{"compound": "ordered Sn0.75Ge0.25O", "space_group": "Cm", "method": "DFT (LDA)", "ΔH_f [eV atom⁻¹]": -1.2}
{"compound": "EuSrSeTe", "space_group": "R3m", "method": "MACE-MPA-0 (machine-learned potential)", "ΔH_f [eV atom⁻¹]": -1.9}